First-principles data

compound & symmetry & case & functional & hole mass (harmonic mean over directions) [m_e] \\
\hline
Mo$_4$SSe$_3$Te$_4$ & Cm, No. 8 & +1.2% shear strain between [010] and [100] & revTPSS & 1.707 \\